Calculated properties

GFN1-xTB (tight binding) gives a 2D sheet of C (-1% in-plane uniaxial strain perpendicular to the shortest lattice vector) (remark: without LO-TO splitting) a highest-frequency Γ mode without LO–TO splitting of 1531 cm⁻¹.

PBE gives CoB (space group Cmcm) (remark: without LO-TO splitting) a highest-frequency Γ mode without LO–TO splitting of 683 cm⁻¹.